DFT results

K₂N₂F in C2/m, no. 12 was studied in AM05, where its electronic density of states near the Fermi level (within about 0.4 eV) equals 0.390 states/eV per atom.
Within HSE06+BSE, BiCaBO₄ in C2/m, no. 12 is found to have a 589 nm refractive index with excitonic contributions included of 2.189.
Within AM05, LaScPt2Zn in I-4m2 (remark: without LO-TO splitting) is found to have a top zone-centre optical mode of 246 cm^-1.
WMoO6 in R3m (at 4 GPa) was studied in r²SCAN, where its calculated bandgap equals 2.25 eV.